With DD-PBE0 on HSE06 geometries, we obtain for silicon-site aluminum in quartz (silica) (space group P3221) (charge +1, spin 1, about C2 symmetry, nucleus: Al with 4 O at 1.67 to 1.80 Å, part of the defect, 1.8 Å from the atom with the most spin) (remark: HSE06, which gave the structure, may spread the hole too far; the isotropic part lacks core polarization) an isotropic ²⁷Al hyperfine coupling a of -27.7 MHz and an axial ²⁷Al hyperfine coupling b (A∥ = a + 2b) of -0.83 MHz.

Calculations on Al on N's site in wurtzite AlN (space group P63mc) (charge +3, spin 1/2, about C1 symmetry, nucleus: Al with 4 N at 1.84 to 1.90 Å, 4.57 Å from the atom with the most spin) with DD-PBE0 on HSE06 geometries (remark: this charge is never the stable one; the isotropic part lacks core polarization) yield an isotropic ²⁷Al hyperfine coupling a of 17.1 MHz and an axial ²⁷Al hyperfine coupling b (A∥ = a + 2b) of 1.42 MHz.